Computed values

[PBEsol] Si(001) slab with an additional 1 Ge and 3 H (config. 67297d): energy difference ΔE with respect to the starting configuration = -0.06 eV